{"compound": "alpha-GaN", "system": "antisite nitrogen on the gallium sublattice (NGa), net spin 1 μB at charge +1 and 0 μB at charge 0", "method": "HISS", "remark": "such values missed their lab check", "Eem for electron capture at q = +1 (vertical, if radiative) [eV]": 1.13, "vertical optical ionization energy, electron to the conduction band, initial charge state 0 [eV]": 2.61, "vertical emission energy for recombination of a valence band hole with the defect in charge state 0 [eV]": 1.45, "vertical photoionisation energy for hole release from charge state +1 [eV]": 2.92}
{"compound": "reaction [Ag(C3H4N2)(H2O)3]⁺ ⇌ [Ag(C3H4N2)(OH)] + 2 H2O + H⁺ in aqueous solution", "system": "ligand, in any protonation state: pyrazole", "method": "PBE0-D3(BJ)/SMD//B3LYP-D4 with no outer waters and a literature proton hydration energy", "remark": "the same calculation in ωB97M-V/SMD missed its lab check; the method's mean absolute error on like measurements is 4.1 log units", "acid dissociation constant (pKa) at 25 °C": 8.2}
{"compound": "In-Zn-O in the amorphous phase (In:Zn at. ratio 2:1)", "system": "In atom (bonded to 6 O; 3.68 Å from the defect) at an O vacancy holding one H (charge -1; as H on metal; the missing O was bonded to 3 In and 1 Zn; nearest metals Zn at 1.8 Å, In at 1.8 Å, In at 2.2 Å, Zn at 2.9 Å and In at 3.2 Å)", "method": "r2SCAN meta-GGA", "remark": "such values missed their lab check, which had only other elements; a learned potential made the glass; it may ionize in a larger cell; metals trap two of the electrons, and in HSE06 such forms are almost never as stable as charge +1", "¹¹⁵In quadrupole coupling C_Q (eQV_zz/h) [MHz]": 214, "ηQ": 0.07}
{"compound": "R3m InGaZnO4 with 6.25% of the O atoms replaced by F (3.1×10²¹ cm⁻³)", "system": "crystal with Ga and Zn in separate layers, periodic array of neutral dopants, site beside 1 Ga and 3 Zn, at the undoped r2SCAN lattice, site symmetry 3m, no spin-orbit coupling", "method": "TASK on r2SCAN geometries", "remark": "the same calculation in HSE06 missed its lab check; another form is close in energy, and other methods may prefer it", "increase in the optical gap ΔEg,opt (undoped host, rigid bands, equal electron density) [eV]": 1.906, "electron optical mass (pristine host, rigid-band model, same carrier concentration) [m_0]": 0.655, "bare plasma energy for the same number of electrons in the rigid bands of the undoped host [eV]": 2.54}
{"compound": "Si(100)-(2×1), with one H on each dimer atom", "system": "etch step (*Si)SiF3 + H2O(g) → *SiH + SiF3(OH)(g) (H2O breaking the last Si-Si back bond; once the site has reacted with 2 HF), 1.18 nm² cell", "method": "r2SCAN+rVV10", "bond distance of the new Si–H bond in the final state [angstrom]": 1.48}
{"compound": "amorphous InGaZnO4", "system": "O atom (bonded to 1 In, 2 Ga and 1 Zn; 2.85 Å from the defect) at interstitial H (charge +1; as a hydroxyl; nearest metals Zn at 2.3 Å, In at 2.5 Å, Zn at 2.6 Å, Ga at 2.6 Å and Zn at 2.8 Å)", "method": "r2SCAN meta-GGA", "remark": "not checked against measurements; a learned potential made the glass; without the cell's charged background, about 0.2 eV higher per unit of positive charge; with the core hole its sign may differ", "O 1s binding energy shift without final-state effects, relative to the O average in the defect-free film [eV]": 0.69, "initial-state ΔBE(O 1s) vs. the same atom without the defect [eV]": 0.03}
{"compound": "reaction cyclo[C(CCH2)CCHCHCH]* → cyclo[CCCHCHCH]* + CH2C* on Si-terminated NiSi2(111)", "method": "harmonic transition-state theory on RPBE//rev-vdW-DF2", "200 °C forward rate constant, log10(k/s⁻¹)": -3.6, "300 °C forward rate constant, log10(k/s⁻¹)": -0.7, "400 °C forward rate constant, log10(k/s⁻¹)": 1.4, "log10 of the reverse rate constant in s⁻¹ at 300 °C, per site at unit coverages": 5.0}
{"compound": "TiN(001)/a-HfO2/a-SiO2/TiN(001) with 1.7 nm⁻² of excess O", "system": "N atom (bonded to 1 Al at 2.02 Å, 4 Ti at 2.14 to 2.23 Å and 1 Hf at 2.33 Å; bonded to the added Al; in the electrode's outer plane against the amorphous HfO2) at Al on Ti's site (in the electrode's outer plane against the amorphous HfO2) in a stack", "method": "PBEsol ΔSCF on r2SCAN geometries", "remark": "atoms' shifts narrowly missed their lab check; one small model of the interface", "N 1s core-electron binding energy (CEBE) from the Fermi level, with one-line calibration to experiment [eV]": 397.14, "N 1s XPS peak shift on the binding-energy scale, measured from the mean position inside the defect-free electrode [eV]": -0.26, "N 1s core-level shift in the initial-state approximation, relative to the average for atoms inside the electrode in the absence of the defect [eV]": -0.38, "total minus initial-state N 1s core-level shift, both measured from the mean line inside the electrode in the defect-free model [eV]": 0.12}